Calculated properties

[GW (G₀W₀@r2SCAN)] SrBi6V4O20 (space group P-1, triclinic): calculated least direct gap = 4.62 eV, quasiparticle weight at valence top = 0.76, quasiparticle weight at conduction bottom = 0.75, calculated band gap with spin-orbit coupling = 4.37 eV, calculated least direct gap with spin-orbit coupling = 4.45 eV
[r²SCAN] TlAgMoO5 (space group C2/c): formation energy = -1.30 eV per atom